DFT results

Crystal  System  Functional  Remark  avg. ΔBE(Zn 2p) (23 sites bonded to 4 O, vs. mean Zn BE of the defect-free film) [eV]
a-InGaZnO<sub>4</sub>  metal atom (of those within 4 Å) whose 1s level changes most at an O vacancy (charge +2)  LAK ΔSCF on r2SCAN geometries  not checked against measurements; a learned potential made the glass; without the cell's charged background, about 0.2 eV higher per unit of positive charge; some sites include a lasting rearrangement of the glass  0.36